{"formula": "bixbyite yttrium(III) oxide", "case": "Cl_O center, charge -1, spin 1, about C1 symmetry, nucleus: Y with 6 O at 2.23 to 2.38 Å, 3.47 Å from the atom with the most spin", "xc": "HSE", "remark": "hardly checked against measurements for such a metal; the orbital term is left out, and may be large; the isotropic part lacks core polarization", "⁸⁹Y isotropic hyperfine coupling constant [MHz]": -8.58, "⁸⁹Y dipolar hyperfine coupling constant T (A∥ = A_iso + 2T) [MHz]": -1.25}